Computed values

| Compound | Symmetry | System | Method | Remark | Substitution energy [eV] |
|---|---|---|---|---|---|
| triclinic KGeTaS5 | No. 2 | Hf substituting for Ta, 1 out of 6 | r2SCAN+rVV10 | doubtful: it includes the strain energy of another functional's geometry | -0.57 |